Calculated properties

Task: estimate the LAK result for As4CaIn2Sr2 [C2/m] (remark: doubtful: it includes the strain energy of another functional's geometry).
Answer: E_f -0.93 eV atom⁻¹

Q: What does SCAN give for AgB2CuF10 [P4] (remark: doubtful: it includes the strain energy of another functional's geometry)?
A: The E_f is -2.40 eV atom⁻¹.

Q: What does rev-vdW-DF2 give for GeRu3SiW [I4/mmm] (remark: doubtful: it includes the strain energy of another functional's geometry)?
A: The E_f is -0.25 eV atom⁻¹.

Q: What does r²SCAN+D3(BJ) give for S7SeZr4 [Cm]?
A: The E_f is -1.84 eV atom⁻¹.

Q: What does rVV10 give for GaIn7S3Se5 [P3m1]?
A: The E_f is -0.52 eV atom⁻¹.

Q: What does optB88-vdW give for Cs2F4H2Si [C2/m]?
A: The E_f is -2.42 eV atom⁻¹.

Task: estimate the HSE06+D3(BJ) result for S2Se4Sn2Ta [C2/m] (remark: doubtful: it includes the strain energy of another functional's geometry).
Answer: E_f -0.59 eV atom⁻¹

Task: estimate the HSE06 hybrid DFT result for RuSn4 [Ccce] (remark: doubtful: it includes the strain energy of another functional's geometry).
Answer: E_f -0.09 eV atom⁻¹

Q: What does DFT (PBEsol) give for Au3In2Ni3Pd [Cm]?
A: The E_f is -0.13 eV atom⁻¹.

Q: What does MS1 give for Sr2BiSbV2O10 [P1] (remark: doubtful: it includes the strain energy of another functional's geometry)?
A: The E_f is -2.41 eV atom⁻¹.

Q: What does DFT (PBEsol) give for AsSn2Te [R-3m]?
A: The E_f is -0.16 eV atom⁻¹.

Task: estimate the r2SCAN meta-GGA result for Pb2HfRuO6 [I4/m].
Answer: E_f -1.94 eV atom⁻¹